{"formula": "Mo(PF3)6/N2H4 thermal ALD process for Mo on Mo(110)", "case": "doses: 10 Pa for 2 s then 100 Pa for 10 s, with 5 s purges", "xc": "a mean-field microkinetic model on rev-vdW-DF2 (worse than guessing on published processes)", "remark": "this model missed its lab check; saturation is unsure, as dense layers rebuild the surface; no growth of Mo, with solid MoN favoured; that may be false, as this functional puts deposition too far uphill; not yet steady", "net Mo growth per cycle (100 °C) [atoms/nm²]": 0.00}